Simulation summary

LDA predicts that ordered Ti<sub>0.5</sub>Zr<sub>0.5</sub>B<sub>2</sub> in P6/mmm, hexagonal has a DOS within ~0.2 eV of E<sub>F</sub> of 0.130 states/eV per atom. TPSS predicts that Mg3Zn2Ag3 in P-62m has a DOS within ~0.2 eV of E<sub>F</sub> of 0.314 states/eV per atom. LDA gives PdNi<sub>2</sub>InSb in P3m1, trigonal a DOS within ~0.2 eV of E<sub>F</sub> of 0.512 states/eV per atom. LDA gives Sn<sub>2</sub>ZrS<sub>3</sub>Te<sub>3</sub> in P3m1, trigonal a DOS within ~0.2 eV of E<sub>F</sub> of 0.374 states/eV per atom. HSE06 predicts that Sc<sub>2</sub>TiGa in P4/mmm, tetragonal has a DOS within ~0.2 eV of E<sub>F</sub> of 0.697 states/eV per atom, an average Fermi velocity of 4.253 10⁵ m/s, a modulus of rigidity (Hill average) of 50.88 GPa, an E<sub>VRH</sub> of 127.0 GPa, a stiffness matrix element C11 of 148.0 GPa and a stiffness matrix element C12 of 27.53 GPa. r2SCAN gives VTiSiC<sub>3</sub> in P3m1, trigonal (at 1.5 GPa) a DOS within ~0.2 eV of E<sub>F</sub> of 0.396 states/eV per atom. PBEsol gives MgScAu<sub>2</sub> in Fm-3m, cubic a DOS within ~0.2 eV of E<sub>F</sub> of 0.507 states/eV per atom, an average Fermi velocity of 7.412 10⁵ m/s, a Drude plasma energy ħω_p averaged over directions of 6.571 eV and a direction-averaged resistivity scaling figure of merit (ρ<sub>0λ</sub>) of 9.121 10⁻¹⁶ Ω m². r2SCAN+rVV10 gives Rb<sub>2</sub>AuF<sub>5</sub> in P4/mmm, tetragonal (on the lattice of Rb2CuF5) a DOS within ~0.2 eV of E<sub>F</sub> of 0.595 states/eV per atom. SCAN gives perovskite Ti<sub>3</sub>AlC (+2.25% uniaxial strain along [110]) a DOS within ~0.2 eV of E<sub>F</sub> of 0.597 states/eV per atom, a strain-induced change in total energy of 5.623 meV per atom and an applied uniaxial stress (σ > 0 for tension) of 4.980 GPa. PBEsol gives VPt2Al in Fm-3m (on the lattice of VNi2Al) a DOS within ~0.2 eV of E<sub>F</sub> of 1.102 states/eV per atom, an average Fermi velocity of 3.266 10⁵ m/s and a near-E<sub>F</sub> spin polarization of 15.81 %. MS2 predicts that HfRu<sub>3</sub>B in Pm-3m, cubic has a DOS within ~0.2 eV of E<sub>F</sub> of 0.383 states/eV per atom. optB88-vdW gives ZrS in P4/nmm a DOS within ~0.2 eV of E<sub>F</sub> of 0.633 states/eV per atom and an average Fermi velocity of 5.148 10⁵ m/s. r2SCAN predicts that Ta<sub>3</sub>Ti<sub>2</sub>N<sub>5</sub> in P-6m2, hexagonal has a DOS within ~0.2 eV of E<sub>F</sub> of 0.207 states/eV per atom, a near-E<sub>F</sub> spin polarization of -54.93 % and a maximum local spin moment of 0.555 μ_B. PBEsol gives AgIr<sub>2</sub>Cu in P4/mmm, tetragonal (on the lattice of RuIr2Cu) a DOS within ~0.2 eV of E<sub>F</sub> of 1.486 states/eV per atom, an average Fermi velocity of 3.154 10⁵ m/s, a Drude plasma energy ħω_p averaged over directions of 6.983 eV, a basal-plane Drude plasma energy ħω_p of 7.532 eV, a Drude plasma energy ħω_p along the c axis of 5.728 eV and a direction-averaged resistivity scaling figure of merit (ρ<sub>0λ</sub>) of 4.793 10⁻¹⁶ Ω m². optB88-vdW predicts that SrCaIr<sub>4</sub>Ge<sub>4</sub> in Cmmm, orthorhombic (+1.5% biaxial strain in the (001) plane) has a DOS within ~0.2 eV of E<sub>F</sub> of 0.282 states/eV per atom, a strain-induced change in total energy of 5.835 meV per atom and a mean in-plane stress (negative in compression) of 3.137 GPa. PBEsol gives ordered LiMg<sub>0.5</sub>Cd<sub>0.5</sub> in Fm-3m, cubic (on the lattice of Li2MgIn) a DOS within ~0.2 eV of E<sub>F</sub> of 0.355 states/eV per atom, an average Fermi velocity of 9.753 10⁵ m/s, a Drude plasma energy ħω_p averaged over directions of 7.157 eV and a direction-averaged resistivity scaling figure of merit (ρ<sub>0λ</sub>) of 9.864 10⁻¹⁶ Ω m². SCAN gives WPd<sub>3</sub> in I4/mmm, tetragonal (+2% uniaxial strain along [110]) a DOS within ~0.2 eV of E<sub>F</sub> of 0.612 states/eV per atom and an average Fermi velocity of 4.244 10⁵ m/s. HSE03 predicts that Y<sub>3</sub>Au<sub>2</sub>Si in P4/mmm, tetragonal (on the lattice of Y3Au2Ga) has a DOS within ~0.2 eV of E<sub>F</sub> of 0.513 states/eV per atom. PBEsol predicts that PdBaAs in P-6m2, hexagonal has a DOS within ~0.2 eV of E<sub>F</sub> of 0.685 states/eV per atom, an average Fermi velocity of 4.110 10⁵ m/s, a modulus of rigidity (Hill average) of 26.40 GPa, an E<sub>VRH</sub> of 70.13 GPa, a stiffness matrix element C11 of 121.4 GPa and a stiffness matrix element C12 of 74.87 GPa. r2SCAN predicts that RuCoPbO<sub>6</sub> in P312, trigonal (at 6 GPa) has a DOS within ~0.2 eV of E<sub>F</sub> of 0.332 states/eV per atom, a near-E<sub>F</sub> spin polarization of -13.12 % and a maximum local spin moment of 1.560 μ_B. r2SCAN+D4 gives BaAu3Si in I4mm a DOS within ~0.2 eV of E<sub>F</sub> of 0.420 states/eV per atom. HSE06 gives HfVS2Te2 in P-6m2 (on the lattice of HfMoS2Te2) a DOS within ~0.2 eV of E<sub>F</sub> of 0.217 states/eV per atom, a near-E<sub>F</sub> spin polarization of -41.53 % and a maximum local spin moment of 1.532 μ_B. MS2 gives HfNbCGa in P6<sub>3</sub>mc, hexagonal (on the lattice of HfNbCSn) a DOS within ~0.2 eV of E<sub>F</sub> of 0.311 states/eV per atom. LDA predicts that Ta<sub>2</sub>HfSiC<sub>4</sub> in P3m1, trigonal has a DOS within ~0.2 eV of E<sub>F</sub> of 0.359 states/eV per atom.